formula; symmetry; system; functional; remark; maximum atom-resolved spin moment [μ_B]
Mg3Mn3Se4Te2; P3m1; under biaxial strain of +2% in the (0001) plane; AM05+U; not the ground state; 4.590